formula	symmetry	system	functional	remark	result
hexagonal In5 Ni1 Y3(10-10) surface	P-62m, hexagonal	thickness t = 6.4 Å	r²SCAN	doubtful	average DOS within approximately ±0.2 eV of the Fermi level 0.841 states/eV per atom
tetragonal Al1 Cu1 Nb1(110) surface	I4mm, tetragonal	thickness t = 12.2 Å	GGA-PBEsol	-	average DOS within approximately ±0.2 eV of the Fermi level 0.553 states/eV per atom
Sc4RhInGa2	R-3m	(10-10) surface, 4.1 Å film	r²SCAN	-	average DOS within approximately ±0.2 eV of the Fermi level 0.970 states/eV per atom
tetragonal Gd1 Ge2 Pt2(100) surface	P4/nmm, tetragonal	thickness t = 4.3 Å	GGA-PBEsol	doubtful	average DOS within approximately ±0.2 eV of the Fermi level 0.502 states/eV per atom
monoclinic Cu3 Pd8(100) surface	C2/m, monoclinic	thickness t = 8.3 Å	GGA-PBEsol	-	average DOS within approximately ±0.2 eV of the Fermi level 1.386 states/eV per atom
monoclinic Co2 Ni7 Pt2(100) surface	C2/m, monoclinic	thickness t = 11.4 Å	HSE	-	average DOS within approximately ±0.2 eV of the Fermi level 0.218 states/eV per atom; spin polarization near the Fermi level 3.80 %; maximum site-projected spin moment 2.320 μB
orthorhombic Mo1 Nb3 Ru2(100) surface	Cmmm, orthorhombic	thickness t = 8.9 Å	GGA-PBEsol	-	average DOS within approximately ±0.2 eV of the Fermi level 0.924 states/eV per atom
tetragonal Mg2 Si1(100) surface	P4/nmm, tetragonal	thickness t = 10.3 Å	BLYP	-	average DOS within approximately ±0.2 eV of the Fermi level 0.302 states/eV per atom
triclinic Mo1 Ti5(001) surface	P-1, triclinic	thickness t = 6.6 Å	GGA-PBEsol	-	average DOS within approximately ±0.2 eV of the Fermi level 1.869 states/eV per atom
hexagonal Au2 Sb1	P63/mmc, hexagonal	-	WC	-	average DOS within approximately ±0.2 eV of the Fermi level 0.330 states/eV per atom
hexagonal Ag1 Ga1 Sc1(10-10) surface	P-62m, hexagonal	thickness t = 19.2 Å	GGA-PBEsol	doubtful	average DOS within approximately ±0.2 eV of the Fermi level 0.546 states/eV per atom
monoclinic Ag1 Cu1 S6	C2/m, monoclinic	free-standing 2D crystal, 2 layers thick	r2SCAN+D4	-	average DOS within approximately ±0.2 eV of the Fermi level 0.330 states/eV per atom
Hg2NbF6	P-31m	(10-10) surface, 17.3 Å film	r2SCAN+D3(BJ)-ATM	-	average DOS within approximately ±0.2 eV of the Fermi level 0.103 states/eV per atom
tetragonal Ga1 Pd4 Y5	P4/mmm, tetragonal	-	r2SCAN+SOC	-	average DOS within approximately ±0.2 eV of the Fermi level 0.545 states/eV per atom
tetragonal Mn3 Ni1(100) surface	I4/mmm, tetragonal	thickness t = 3.5 Å	r²SCAN	doubtful	average DOS within approximately ±0.2 eV of the Fermi level 0.458 states/eV per atom; spin polarization near the Fermi level 8.74 %
rhombohedral Mo2 Ta1 W2(0001) surface	R-3m, rhombohedral	thickness t = 9.1 Å	vdW-DF-cx	-	average DOS within approximately ±0.2 eV of the Fermi level 0.878 states/eV per atom